With HSE06 ΔSCF on r²SCAN+rVV10 geometries, we obtain for a surface N atom (bonded to 2 Si, and to Al of the adsorbate; 0.3 Å below the adsorbate-free surface's top heavy atom) beside intact adsorbed AlCl3 on bare (0001)-oriented β-Si3N4 surface (coverage 0.67 × 10¹⁴ cm⁻²) (remark: its lab check passed, but had no case like this; the surface is metastable, as it has a lower form; at best metastable, as a reacted form is lower) a core-level N 1s binding energy (from the vacuum level of the adsorbate-free surface, calibrated to one measured line) of 402.98 eV and a core-level N 1s binding-energy shift (relative to the substrate's own line) of 0.32 eV.

Calculations on an N atom (in C3H10N, which has no bond to the surface; bonded to 2 H and 2 C; donating 2 H bonds to O) of reacted HNEtMe (turned into C3H10N (with H from the slab, with no bond to the surface)) on amorphous SiO2 with 4.1 OH groups/nm² (coverage 0.69 × 10¹⁴ cm⁻²) with HSE06 ΔSCF on r²SCAN+rVV10 geometries (remark: its lab check passed, but had no case like this; one small patch, and a learned potential made the glass; the surface is metastable, as it has a lower form; other products may be lower) yield a core-level N 1s binding energy (from the vacuum level of the adsorbate-free surface, calibrated to one measured line) of 406.89 eV.